First-principles data

tetragonal Ba3Mg2Zn [P4/mmm] by LDA => theoretical band-gap energy 0.00 eV
Pb3P2Se6 [P-3] by HSE06 => theoretical band-gap energy 1.28 eV
trigonal ordered Sn0.25Si0.75 [P3m1], neutral silicon self-interstitial, 48-atom supercell by r²SCAN => density of states within about 0.4 eV of the Fermi energy 0.097 states/eV per atom
Hf2TiN [Immm], (010) surface, 4.1 Å film by GGA-PBEsol => γ_surf 1.97 J m⁻²
BaTiH4 [R-3m], neutral H vacancy (9-fold site), 42-atom cell by r²SCAN (remark: doubtful: the cells may differ in a second way, such as a distortion that only some of them made, so their differences needn't come from the stated change) => density of states within about 0.4 eV of the Fermi energy 0.309 states/eV per atom
(0 1 0) rhombohedral Cd4HgS3Se2 surface [R3m], 6.3 Å thick by HLE16 => electron affinity (EA) 4.88 eV
(1 1 0) monoclinic SrCaAg surface [C2/m], 12.1 Å thick by HISS => density of states within about 0.2 eV of the Fermi energy 0.657 states/eV per atom
trigonal Nb3Mo9S6As2Se16 [P31m], closely spaced dopants by r²SCAN+D3(BJ) => density of states within about 0.4 eV of the Fermi energy 0.370 states/eV per atom, pair interaction energy (negative = attractive) -0.024 eV
orthorhombic Zr3SiO [Cmcm] by r²SCAN => density of states within about 0.2 eV of the Fermi energy 0.327 states/eV per atom
tetragonal ordered GaP0.8Sb0.2 [I-4], neutral gallium vacancy (next to 3 P and 1 Sb), 30-site supercell, all Δμ = 0 relative to the elemental phases by HSE06 (remark: doubtful: it includes the strain energy of another functional's geometry) => formation enthalpy 4.24 eV
In2GaTeSe2 [P3m1] by MN15 => theoretical largest energy gap near the Fermi level 1.972 eV, theoretical E_LUMO − E_HOMO 1.972 eV
trigonal HfPdNiAl [P-3m1], neutral aluminum self-interstitial, 32-atom supercell by MGGAC => density of states within about 0.4 eV of the Fermi energy 0.479 states/eV per atom
Co2Ni3As2, (010) film, about 11 Å thick (on the ordered crystal's own axes), with Mn for the outermost Co by GGA-PBEsol => avg. NN distance rNN 2.312 Å, thickness between the outermost atoms 10.59 Å, substituent–host NN distance in the slab 2.379 Å
monoclinic ordered Hf0.5Ti0.5V5 [C2/m] by SOGGA => density of states within about 0.4 eV of the Fermi energy 1.611 states/eV per atom
(1 1 0) orthorhombic Ni3Sn2Sb surface [Cmcm], 11.8 Å thick by r²SCAN+rVV10 => density of states within about 0.2 eV of the Fermi energy 0.544 states/eV per atom
Ir6Al2B [Fm-3m], (111) surface, 18.1 Å film by r²SCAN+rVV10 => γ_surf 2.74 J m⁻²